First-principles data

LAK with a full core hole on r2SCAN geometries run on amorphous InGaZnO_x (In/Ga/Zn molar ratio 1/2/1), O atom (of those within 4 Å) whose 1s level changes most at an O vacancy (charge +2) (remark: such values missed their lab check; a learned potential made the glass; some sites aren't minima in HSE06; some sites include a lasting rearrangement of the glass) finished: centroid of the O K-edge absorption (over 528 to 548 eV, with 1 eV broadening, calibrated to ZnO's measured peak, highest of 34 sites) = 538.96 eV, scatter (1σ) of the centroid of the O K-edge absorption (over 34 sites) = 0.25 eV, centroid of the O K-edge absorption (over 528 to 548 eV, with 1 eV broadening, calibrated to ZnO's measured peak, mean over the 6 sites where it's bonded to 2 Ga and 1 Zn) = 538.61 eV, centroid of the O K-edge absorption (over 528 to 548 eV, with 1 eV broadening, calibrated to ZnO's measured peak, mean over the 3 sites where it's bonded to 2 Ga and 2 Zn) = 538.42 eV, centroid of the O K-edge absorption (over 528 to 548 eV, with 1 eV broadening, calibrated to ZnO's measured peak, mean over the 3 sites where it's bonded to 3 Ga) = 538.68 eV, centroid of the O K-edge absorption (over 528 to 548 eV, with 1 eV broadening, calibrated to ZnO's measured peak, mean over the 3 sites where it's bonded to 2 In and 1 Ga) = 538.30 eV
r2SCAN+rVV10 run on clean Ru(0001), band of the bend of CH bonded to two C, Pt and Ru (the highest in wavenumber of 8 such; one mode per cell) at the reacting site after the step Pt(MeCp)Me3 → C9H15Pt* + H* (Pt(MeCp)Me3 dissociates at a C-H bond of the ring's methyl), A_cell = 1.0 nm² (remark: the product may have lower forms) finished: share of the named motion in the band = 48 %
harmonic transition-state theory on RPBE//rev-vdW-DF2 run on reaction Mo(CH2CHCH2)Cp(CO)2* → Mo(cyclo[CCHCHCHCH])(CH2CHCH2)(CO)2* + H* on Mo(110) (remark: an adsorbate's ring lies on the surface, and has nearly left its metal; it probably has a faster way to split) finished: log10 of the backward rate constant in s⁻¹ (300 °C, per site at unit coverages) = -4.3
HSE06 (partly with r2SCAN force constants) + T-matrix and Boltzmann transport run on GaN, substitutional manganese on the gallium site (MnGa), charge state +2, 2 unpaired electrons, free-carrier scattering neglected, directionally averaged (remark: the same calculation in r2SCAN missed its lab check on dopants that give free carriers; the defect's scattering is probably a little low; leaves out scattering by the defect's spin or reorientation; the change in the bonds probably reaches beyond the atoms calculated; from a small supercell, whose images affect the defect strongly) finished: threshold defect concentration (lowering the lattice thermal conductivity at 300 K by 10%) = 1.3e+19 cm⁻³, threshold defect concentration (lowering the lattice thermal conductivity at 300 K by 50%) = 3.1e+20 cm⁻³